DFT results

Calculations on tetragonal thallium niobate (TlNbO<sub>3</sub>) (P4mm) with GW (G0W0@PBE) yield a theoretical band gap of 2.94 eV.

Calculations on tetragonal Cu<sub>2</sub>LiY<sub>3</sub> (P4/mmm) with HSE06 hybrid DFT yield a theoretical band gap of 0.00 eV.

With HSE06 hybrid DFT, we obtain for rhombohedral CdP<sub>4</sub>STl<sub>4</sub> (R3m) a theoretical band gap of 0.00 eV.

With v2-sregTM, we obtain for trigonal Ba<sub>3</sub>Bi<sub>2</sub> (P-3m1) a theoretical band gap of 0.32 eV.

Calculations on monoclinic BrS<sub>4</sub>Sb<sub>2</sub>Sc (C2/m) with GGA-PBEsol (remark: doubtful: it relaxed to a cell whose proportions differ from the given one's by over 8%) yield a theoretical band gap of 1.23 eV.

Calculations on monoclinic Ag<sub>3</sub>C<sub>6</sub>CsK<sub>2</sub> (C2/m) with WC yield a theoretical band gap of 2.54 eV.

Calculations on trigonal Al<sub>3</sub>Cu<sub>2</sub> (P-3m1) (on the lattice of Ru2Al3) with optPBE-vdW yield a theoretical band gap of 0.00 eV.

Calculations on orthorhombic HgMg<sub>3</sub>S<sub>4</sub> (Cmmm) with HSE06 hybrid DFT yield a theoretical band gap of 1.14 eV.

With HSE06 hybrid DFT, we obtain for BaTiTa2O8 (C2/m) a theoretical band gap of 4.66 eV.

With HSE06 hybrid DFT, we obtain for orthorhombic AuCs<sub>2</sub>F (Cmcm) a theoretical band gap of 0.66 eV.

Calculations on hexagonal tantalum disilicide (at 10 GPa) with HSE06 hybrid DFT yield a theoretical band gap of 0.00 eV. In the lab, TaSi2 (P6222) at ambient pressure shows a band gap of 0 eV (a metal, no gap).

With HSE06 hybrid DFT, we obtain for Ti2NbV2Fe (C2/m) (-3% biaxial strain in the (100) plane) a theoretical band gap of 0.00 eV.

Calculations on tetragonal C<sub>6</sub>HfNb<sub>3</sub>Ta<sub>2</sub> (P4/mmm) with HISS yield a theoretical band gap of 0.00 eV.

Calculations on Cd3HgZn2Te6 (P3m1) (at 0.5 GPa) with HISS+SOC yield a theoretical band gap of 1.14 eV.

Calculations on monoclinic Cu<sub>3</sub>S<sub>2</sub>Tl (C2/m) with HSE06 hybrid DFT yield a theoretical band gap of 1.21 eV.

With r2SCAN meta-GGA, we obtain for orthorhombic Al<sub>5</sub>Sb<sub>3</sub>Te<sub>3</sub> (Pmm2) a theoretical band gap of 1.17 eV.

Calculations on hexagonal Pd<sub>2</sub>Si<sub>3</sub> (P6<sub>3</sub>/mmc) with r2SCAN meta-GGA yield a theoretical band gap of 0.00 eV.

With HSE12s+SOC, we obtain for In6N3S2O (C2/m) a theoretical band gap of 0.00 eV.

Calculations on Mg3YCu4 (P4/mmm) with MS2 yield a theoretical band gap of 0.00 eV.

With r2SCAN+D3(BJ)-ATM, we obtain for orthorhombic aluminum tetraoxycarbide (Al<sub>4</sub>CO<sub>4</sub>) (Cmc2<sub>1</sub>) (+2% uniaxial strain along [010], other dimensions held) a theoretical band gap of 4.33 eV.

Calculations on monoclinic Se<sub>2</sub>Te (C2) (at 2 GPa) with HSE06+D3(BJ) yield a theoretical band gap of 0.83 eV.

With r2SCAN meta-GGA, we obtain for trigonal MoN<sub>4</sub>Ti<sub>2</sub>V (P3m1) a theoretical band gap of 0.00 eV.

With HSE06+D3(BJ), we obtain for Hf2VS2Se3Te (Cm) a theoretical band gap of 0.00 eV.

With DD-RSH-CAM, we obtain for rhombohedral S<sub>5</sub>SeZr<sub>3</sub> (R3) (+1% biaxial strain in the (0001) plane) a theoretical band gap of 1.96 eV.